Simulation summary

According to r2SCAN+rVV10, YNiB$_4$ in I4/mmm has a bulk modulus K of 199 GPa. According to r2SCANh, Zr$_8$O$_7$Se$_8$S in R3 has a ΔH$_f$ of -2.51 eV atom⁻¹. At the r2SCAN meta-GGA level, a (10$\bar{1}$2)-oriented surface of ZrAgZn in P6$_3$/mmc shows an E$_{surf}$ of 1.45 J m-2. At the G0W0 with spin-orbit coupling level, LaAgTe2 in P2/m shows a calculated band gap of 1.31 eV.